{"formula": "wurtzite AlN co-doped with Mg (25% of cation sites) and Hf (25% of cation sites)", "case": "stress-free, one quasi-random Al24Mg12Hf12N48 cell", "xc": "r²SCAN+rVV10", "mean Born effective charge of Al (perpendicular to c) [e]": 2.65, "mean Born effective charge of Al (along c) [e]": 2.78, "mean Born effective charge of Mg (perpendicular to c) [e]": 1.88, "mean Born effective charge of Mg (along c) [e]": 2.03, "mean Born effective charge of Hf (perpendicular to c) [e]": 3.54, "mean Born effective charge of Hf (along c) [e]": 4.13}
{"formula": "face-centered cubic Rh", "case": "ruthenium–vacancy pair (V_Rh–Ru_Rh), in the lowest form on its migration path", "xc": "PBEsol", "remark": "a rival form or path lies close; this method missed its lab check", "relaxation volume [Å³]": -5.0}
{"formula": "substrate-free Hf0.5Zr0.5O2 film 6 cation layers thick, cut parallel to the (100) plane of the antipolar Pbca crystal", "case": "indexed on a 10.0 × 5.2 × 5.1 Å cell, Hf and Zr in alternate planes, with 2 H2O taken up on each face per 27 Å² cell", "xc": "r²SCAN+rVV10", "remark": "not checked against measurements", "energy relative to the bulk monoclinic (P21/c) phase and free H2O at 0 K [meV per cation]": -3.3, "energy of the crystal that it was cut from relative to the bulk monoclinic (P21/c) phase [meV per cation]": 21.6}
{"formula": "surface-hydroxylated (0001) α-Al2O3 (areal density of bridging OH = 15.3 nm⁻²)", "case": "F atom (bonded to W; accepting an H bond from O; one of 4 alike) of intact adsorbed WOF4, coverage 0.73 per nm²", "xc": "r²SCAN+rVV10", "bond length F-W [Å]": 1.86, "hydrogen-bond length from H to its acceptor (accepted from O) [Å]": 1.91, "height above the adsorbate-free surface's top heavy atom [Å]": 2.4}